Computed values

[r²SCAN+rVV10] TiS3 [P21/m], at 600 K: 50% thermal conductivity accumulation frequency = 67 cm⁻¹, 90% thermal conductivity accumulation frequency = 164 cm⁻¹